MnC2N2S2 (C2/m) (spins up-up-down) was studied in rev-vdW-DF2, where its magnetic moment equals 0.24 Bohr magnetons per atom.
Within HSE06, AuPF6 (F-43m) is found to have a calculated minimum direct energy gap of 3.845 eV.
Within PBEsol, Ti4PbSiC2 (P-6m2) is found to have a lowest q = 0 optical phonon frequency ν_opt (minus sign if imaginary) of 62.58 1/cm.
monoclinic Fe-Pt compound FePt5 (C2/m) was studied in r²SCAN (remark: doubtful: the run may have ended in a false, metastable or unconverged electronic or spin state), where its density of states within about 0.2 eV of the Fermi energy equals 1.854 states/eV per atom.
Within HSE06, cubic Hf-Cr-Ru-Al compound HfCrRuAl (F-43m) (+1.6% (111) biaxial strain) is found to have a calculated band gap Eg of 0.35 eV.
Within GFN1-xTB (tight binding), monoclinic SnSi4Ge4C (Cm) (+2.25% (100) biaxial strain) is found to have an E_strained − E_unstrained of 9.551 meV/atom and a mean in-plane normal stress in the tension-positive convention of 3.239 GPa.
Within r²SCAN, orthorhombic Hg-Cu compound Hg7Cu (Cmmm) is found to have a mean atomic volume of 22.9 Å³ per atom.
Nb2SiC (P63/mmc) (+2% biaxial strain in the (0001) plane) was studied in r²SCAN, where its mean atomic volume equals 14.2 Å³ per atom.
Within r²SCAN, tetragonal Cd3Pb2SeTe4 (I4mm) is found to have a mean atomic volume of 30.0 Å³ per atom.
Within HSE06+D3(BJ), triclinic C26H10N4Se4 (P-1) (remark: doubtful) is found to have a hole effective mass (harmonic mean over directions) of 1.903 m_e.
Within rVV10, orthorhombic ReV3S6Se2 (Imm2) (with the lattice vectors of Ta3ReS6Se2) is found to have a magnetic moment of 0.15 Bohr magnetons per atom.
GdZnSi (P-6m2) was studied in HISS, where its calculated band gap Eg equals 0.00 eV.